gaseous InCl(NH3), name: amminechloroindium | ωB97M-V without VV10//ωB97X-D3(BJ) (remark: not checked against measurements) | average static electronic dipole polarizability 11.2 Å^3
gaseous ZrCp, name: (cyclopentadienyl)zirconium | ωB97M-V without VV10//ωB97X-D3(BJ) (remark: not checked against measurements; a ground state's spin is unsure) | average static electronic dipole polarizability 30.4 Å^3
gaseous SiF(OH)3, name: fluorotrihydroxysilane | ωB97M-V without VV10//ωB97X-D3(BJ) (remark: not checked against measurements) | average static electronic dipole polarizability 5.24 Å^3
gaseous OsO2Cl, name: chlorodioxoosmium | ωB97M-V without VV10//ωB97X-D3(BJ) (remark: not checked against measurements) | average static electronic dipole polarizability 8.37 Å^3
gaseous GaMe2(NHMe), name: dimethyl(methylamido)gallium | ωB97M-V without VV10//ωB97X-D3(BJ) (remark: not checked against measurements) | average static electronic dipole polarizability 11.5 Å^3
gaseous V(NH2)2, name: diamidovanadium | ωB97M-V without VV10//ωB97X-D3(BJ) (remark: not checked against measurements) | average static electronic dipole polarizability 9.49 Å^3
gaseous SeHF, name: fluorohydridoselenium | ωB97M-V without VV10//ωB97X-D3(BJ) (remark: not checked against measurements) | average static electronic dipole polarizability 4.44 Å^3
gaseous GeH3I, name: iodogermane | ωB97M-V without VV10//ωB97X-D3(BJ) (remark: not checked against measurements) | average static electronic dipole polarizability 10.1 Å^3
gaseous In(allyl)Me2, name: (allyl)dimethylindium | ωB97M-V without VV10//ωB97X-D3(BJ) (remark: not checked against measurements) | average static electronic dipole polarizability 15.4 Å^3
gaseous SnH(OH)2, name: hydridodihydroxotin | ωB97M-V without VV10//ωB97X-D3(BJ) (remark: not checked against measurements) | average static electronic dipole polarizability 7.72 Å^3
gaseous Ta(NtBu)(OH)2, name: (tert-butylimido)dihydroxotantalum | ωB97M-V without VV10//ωB97X-D3(BJ) (remark: not checked against measurements) | average static electronic dipole polarizability 16.9 Å^3
gaseous Si(vinyl)F, name: fluoro(vinyl)silicon | ωB97M-V without VV10//ωB97X-D3(BJ) (remark: not checked against measurements) | average static electronic dipole polarizability 8.38 Å^3
gaseous S3, name: trisulfur | ωB97M-V without VV10//ωB97X-D3(BJ) (remark: not checked against measurements) | average static electronic dipole polarizability 10.2 Å^3
gaseous ReO2, name: rhenium dioxide | ωB97M-V without VV10//ωB97X-D3(BJ) (remark: not checked against measurements) | average static electronic dipole polarizability 6.53 Å^3
gaseous WCp, name: (cyclopentadienyl)tungsten | ωB97M-V without VV10//ωB97X-D3(BJ) (remark: not checked against measurements; a ground state's spin is unsure; a structure keeps a stray imaginary mode) | average static electronic dipole polarizability 18.2 Å^3
gaseous V(NH2)3, name: triamidovanadium | ωB97M-V without VV10//ωB97X-D3(BJ) (remark: not checked against measurements) | average static electronic dipole polarizability 10.1 Å^3
gaseous AsS, name: arsenic monosulfide | ωB97M-V without VV10//ωB97X-D3(BJ) (remark: not checked against measurements) | average static electronic dipole polarizability 7.63 Å^3
gaseous SbF3, name: antimony trifluoride | ωB97M-V without VV10//ωB97X-D3(BJ) (remark: not checked against measurements) | average static electronic dipole polarizability 5.43 Å^3
gaseous Ni(OAc)2, name: bis(acetato)nickel | ωB97M-V without VV10//ωB97X-D3(BJ) (remark: not checked against measurements; a ground state's spin is unsure) | average static electronic dipole polarizability 12.4 Å^3
gaseous SnF3(OH), name: trifluoro(hydroxo)tin | ωB97M-V without VV10//ωB97X-D3(BJ) (remark: not checked against measurements) | average static electronic dipole polarizability 5.66 Å^3
gaseous MnI(CO)3, name: tricarbonyliodomanganese | ωB97M-V without VV10//ωB97X-D3(BJ) (remark: not checked against measurements; a ground state's spin is unsure) | average static electronic dipole polarizability 16.7 Å^3
gaseous Hf(NMe2)4, name: tetrakis(dimethylamido)hafnium (TDMAH) | ωB97M-V without VV10//ωB97X-D3(BJ) (remark: not checked against measurements) | average static electronic dipole polarizability 27.3 Å^3
gaseous Ta(NtBu)(NH2), name: amido(tert-butylimido)tantalum | ωB97M-V without VV10//ωB97X-D3(BJ) (remark: not checked against measurements) | average static electronic dipole polarizability 21.5 Å^3
gaseous GeOCl, name: chlorooxogermanium | ωB97M-V without VV10//ωB97X-D3(BJ) (remark: not checked against measurements) | average static electronic dipole polarizability 7.72 Å^3
gaseous Ru(allyl)I(CO)3, name: (allyl)tricarbonyliodoruthenium | ωB97M-V without VV10//ωB97X-D3(BJ) (remark: not checked against measurements) | average static electronic dipole polarizability 22.3 Å^3
gaseous TaHF, name: fluorohydridotantalum | ωB97M-V without VV10//ωB97X-D3(BJ) (remark: not checked against measurements; a ground state's spin is unsure) | average static electronic dipole polarizability 8.54 Å^3
gaseous BCl3(OMe2), name: trichloro(dimethyl ether)boron | ωB97M-V without VV10//ωB97X-D3(BJ) (remark: not checked against measurements) | average static electronic dipole polarizability 12.9 Å^3
gaseous SnH3(NiPr2), name: (diisopropylamido)trihydridotin | ωB97M-V without VV10//ωB97X-D3(BJ) (remark: not checked against measurements) | average static electronic dipole polarizability 18.3 Å^3
gaseous CuCl(C2H4), name: chloro(ethylene)copper | ωB97M-V without VV10//ωB97X-D3(BJ) (remark: not checked against measurements) | average static electronic dipole polarizability 9.44 Å^3
gaseous SiF2(OSiH3), name: difluoro(siloxo)silicon | ωB97M-V without VV10//ωB97X-D3(BJ) (remark: not checked against measurements) | average static electronic dipole polarizability 8.24 Å^3
gaseous Ni(CO)2(NH3), name: amminedicarbonylnickel | ωB97M-V without VV10//ωB97X-D3(BJ) (remark: not checked against measurements) | average static electronic dipole polarizability 10.6 Å^3
gaseous Sc(SiH3)3, name: tris(silyl)scandium | ωB97M-V without VV10//ωB97X-D3(BJ) (remark: not checked against measurements) | average static electronic dipole polarizability 22.4 Å^3